With LDA, we obtain for perovskite KTaO3 ((001) film at -1% biaxial strain, space group P4mm, pseudocubic axes a ≤ b) (remark: not checked against measurements; functionals disagree on how polar it is) an avg. Ta polar shift ∥ a of 0.000 Å, a site-averaged Ta polar displacement δb of 0.000 Å and a site-averaged Ta polar displacement δc of 0.029 Å.